DFT results

Within r²SCAN, Mg2Ni2RhZn5 (No. 127) is found to have an energy of formation of -0.3 eV per atom.

Within r²SCAN, BaPuV2O8 (C2/m) is found to have a hole mass (normal to the bc plane) of 6.3 m_e and a hole mass (along b) of 14 m_e.